First-principles data

* orthorhombic CaMnAlO4 (space group No. 62): r²SCAN+U incompressibility 174 GPa
* CsCl-type HfOs: r2SCAN incompressibility 236 GPa
* Ca23SnW7PoO48 (space group P-1): r2SCAN incompressibility 130 GPa
* trigonal W18MoNS34 (space group No. 156): r²SCAN+rVV10 incompressibility 63 GPa
* orthorhombic Li3BiNi2O6 (space group No. 70): r²SCAN+U incompressibility 117 GPa
* Ba31Se32 (space group Amm2): r²SCAN+rVV10 incompressibility 37 GPa
* tetragonal YZn(PO4)(SO4) (space group No. 119): r2SCAN incompressibility 120 GPa
* orthorhombic BeB2ON2 (space group No. 36): r2SCAN incompressibility 312 GPa
* rhombohedral Ta6Au5C4 (space group No. 166): r2SCAN incompressibility 214 GPa
* orthorhombic YAl7Cr8Sb8O48 (space group No. 35): r²SCAN+U incompressibility 228 GPa
* monoclinic Ga(NH2)F2 (space group No. 9): r2SCAN incompressibility 48 GPa
* rhombohedral LiGdCu8Sb6F48 (space group No. 148): r2SCAN incompressibility 20 GPa
* ScHf2Ge3 (space group Pnma): r2SCAN incompressibility 121 GPa
* tetragonal Cu3Cd2In3Si4S16 (space group No. 81): r2SCAN incompressibility 45 GPa
* orthorhombic Mg4Co7Ge (space group No. 38): r2SCAN incompressibility 116 GPa
* monoclinic GdY17FeGa5O36 (space group No. 8): r2SCAN incompressibility 149 GPa
* orthorhombic CrMoO4 (space group No. 65): r²SCAN+U incompressibility 240 GPa
* tetragonal KTa3W2Ru4As2 (space group No. 123): r²SCAN+rVV10 incompressibility 157 GPa
* orthorhombic Li10Mg3Zn7N10 (space group No. 21): r2SCAN incompressibility 121 GPa
* rhombohedral LaInO3 (space group No. 161): r2SCAN incompressibility 129 GPa
* Cs8(NO2)(N3)7 (space group Pmm2): r2SCAN incompressibility 18 GPa
* tetragonal LiCd2Al5Te10 (space group No. 82): r²SCAN+rVV10 incompressibility 32 GPa
* hexagonal Zr3GeC2 (space group No. 194): r2SCAN incompressibility 172 GPa
* SnMo6Se8 Chevrel phase: r2SCAN incompressibility 64 GPa
* trigonal Nd3Ac5O12 (space group No. 156): r2SCAN incompressibility 113 GPa
* monoclinic SrB2O4 (space group No. 14): r²SCAN+rVV10 incompressibility 122 GPa
* orthorhombic Co3AlSi5 (space group No. 44): r2SCAN incompressibility 181 GPa
* Ca3LaO4 (space group Pm-3m): r2SCAN incompressibility 120 GPa
* rhombohedral Ba3Ru2O9 (space group No. 167): r2SCAN incompressibility 79 GPa
* orthorhombic CaFe2AsN (space group No. 63): r2SCAN incompressibility 106 GPa
* tetragonal Ba3CaBe4(CN2)2N4 (space group No. 125): r2SCAN incompressibility 92 GPa
* monoclinic Ba7ZnFe8As16O44 (space group No. 6): r²SCAN+U incompressibility 64 GPa